{"compound": "a-Ge11S25Sb14Te50", "method": "r²SCAN with HSE06's shift", "remark": "a learned potential made the glass", "refractive index n at λ = 1550 nm": 3.912}
{"compound": "a-Ga19Ge27S54", "method": "r²SCAN with HSE06's shift", "remark": "a learned potential made the glass", "refractive index n at λ = 1550 nm": 2.689}